{"formula": "a-InGaZnO4 (cooling rate 270 K/ps)", "case": "O atom (neighbours Zn at 2.05 Å (which has 4 O), In at 2.13 Å (5 O), In at 2.14 Å (5 O), In at 2.24 Å (5 O)), undefected host, quenched structure no. 8, broadening width 1 eV, energies corrected to reproduce the experimental peak in ZnO", "xc": "r2SCAN with half a core hole", "remark": "not checked against measurements; a learned potential made the glass", "X-ray absorption cross-section σ at O K-edge peak 1 of 3 [Mb]": 1.27, "O K-edge XAS peak cross-section (peak 2 of 3) [Mb]": 0.89, "oxygen K-edge X-ray absorption cross section at peak 3 of 3 [Mb]": 0.62}